{"formula": "Zr2ZnIn", "sg": "#47", "xc": "HSE06", "volume [Å^3/atom]": 20.2}
{"formula": "WMo2Al", "sg": "#131", "xc": "HSE06", "remark": "doubtful: it includes the strain energy of another functional's geometry", "E_f [eV atom⁻¹]": -0.18}